Task: estimate the PBEsol+DMFT at 600 K with a fixed double counting, paramagnetic result for Fe2NiGa in F-43m (double counting: fixed, kelvin: 600).
Answer: E_g (DMFT, paramagnetic) 0.0 eV, maximum persistent local moment μ_loc (one Cartesian component, paramagnetic DMFT) 2.4 μB and maximum instantaneous local moment along a single axis (DMFT) 2.67 μB